First-principles data

According to PBEsol on HSE06 geometries, the Ge<sub>Zr</sub>–Sc<sub>Zr</sub> complex in monoclinic ZrO<sub>2</sub> (charge 0, spin 1/2, about C1 symmetry, nucleus: O with 1 Ge at 1.86 Å and 1 Zr at 2.17 Å, with the most spin) (remark: a lower, rearranged state exists) has an isotropic ¹⁷O hyperfine constant A<sub>iso</sub> of -33.8 MHz, a ¹⁷O dipolar hyperfine coupling T (A∥ = a<sub>iso</sub> + 2T) of -75.9 MHz, a C<sub>Q</sub>(¹⁷O) of 8.17 MHz and a local spin population from Voronoi analysis of 0.495 electrons. At the HSE06 level, the La<sub>Hf</sub>–Nb<sub>Hf</sub> complex in monoclinic HfO<sub>2</sub> (charge +2, spin 1, about C1 symmetry, nucleus: O with 1 O at 2.09 Å and 4 Hf at 2.20 to 2.51 Å, 8.06 Å from the atom with the most spin) shows an isotropic ¹⁷O hyperfine constant A<sub>iso</sub> of -37.3 MHz, a ¹⁷O dipolar hyperfine coupling T (A∥ = a<sub>iso</sub> + 2T) of -39.3 MHz, a C<sub>Q</sub>(¹⁷O) of -7.49 MHz, an asymmetry parameter η of 0.04, a local spin population from Voronoi analysis of 0.482 electrons and a s-projected spin magnetization within the atom's PAW sphere of 0.012 electrons. At the DD-PBE0 on HSE06 geometries level, the La<sub>Al</sub>–Cu<sub>i</sub> complex in α-Al<sub>2</sub>O<sub>3</sub> (R-3c) (charge 0, spin 1/2, about C1 symmetry, nucleus: O with 3 Al at 1.77 to 1.87 Å and 1 La at 2.18 Å, 2.38 Å from the atom with the most spin) (remark: this charge is never the stable one) shows an isotropic ¹⁷O hyperfine constant A<sub>iso</sub> of -100 MHz, a ¹⁷O dipolar hyperfine coupling T (A∥ = a<sub>iso</sub> + 2T) of -10.9 MHz, a C<sub>Q</sub>(¹⁷O) of 3.37 MHz and a local spin population from Voronoi analysis of 0.083 electrons. According to DD-PBE0 on HSE06 geometries, the F<sub>O</sub>–Ti<sub>Hf</sub> complex in ZrHfO<sub>4</sub> (Pc) (polar orthorhombic phase, Hf and Zr in alternate (001) planes, charge 0, spin 1/2, on the O site with 2 Hf and 1 Zr at a mean 2.11 Å, about C1 symmetry, nucleus: O with 1 Ti at 2.10 Å, 1 Hf at 2.11 Å and 2 Zr at 2.14 to 2.24 Å, 2.1 Å from the atom with the most spin) has an isotropic ¹⁷O hyperfine constant A<sub>iso</sub> of 1.63 MHz, a ¹⁷O dipolar hyperfine coupling T (A∥ = a<sub>iso</sub> + 2T) of -3.10 MHz, a C<sub>Q</sub>(¹⁷O) of -0.65 MHz and a local spin population from Voronoi analysis of 0.021 electrons.